At the B3LYP-D4/C-PCM level, the intermediate in the aqueous cleavage of the Si-As bond of SiH2(OH)-AsH2 (a cluster model of arsenic-doped silicon) by HF2⁻ with NH4⁺ (3 further explicit waters, etchant at 1 mol/L, its parts already together, associative path; at this point: adduct) shows an internuclear distance of the scissile Si–As bond to the leaving group of 2.513 angstrom, a new Si–F bond length of 1.818 angstrom and a ∠(new ligand–central atom–leaving group) of 174 deg.